First-principles data

Q: What does r2SCAN+rVV10 give for the reaction Si-CH3 + NH3 → Si-NH2 + CH4 of one molecule with one Si-CH3 bond in hydrogenated amorphous silicon carbonitride (SiCN:H) with 39% H (modelled as Si36N22C28H54) (at one 1.86 Å bond picked for a low transition state, with the attacked Si bonded to 2 N and 2 C, and the leaving C to 3 H and 1 Si at angles of 110°, 111° and 112° to the bond) (remark: not checked against measurements; the glass is a bond-switching model)?
A: The energy of the molecule beside the bond before it reacts (relative to the free gas and the empty glass) is -0.38 eV.

Task: estimate the RPBE//r2SCAN+rVV10 result for the reaction AlH2* + F* + SiH4(g) → AlH3* + SiH3F(g) at a top Al atom (originally bonded to 4 F and 2 O) on glassy AlOF (restructured surface, 1.39 nm² supercell) (remark: not checked against measurements; a state may be metastable; one site of one small amorphous model).
Answer: reaction energy of the ligand's uptake 1.88 eV

Q: What does B2GP-PLYP-D3(BJ)//ωB97X-D3(BJ) give for the removal of one chlorine atom from an isolated NbFCl₃ molecule to leave NbFCl₂ (remark: not checked against measurements)?
A: The bond dissociation energy at 0 K is 4.09 eV.

Task: estimate the r2SCAN on r2SCAN+rVV10 geometries result for reacted SiMe3Cl (split into C3H9Si (on O) and Cl (on Zn)) on bare amorphous InGaZnO4 (coverage 0.86 per nm²) (remark: one small patch, and a learned potential made the glass; other products may be lower).
Answer: shift of the vacuum level by the adsorbate (relative to the adsorbate-free surface) -0.72 eV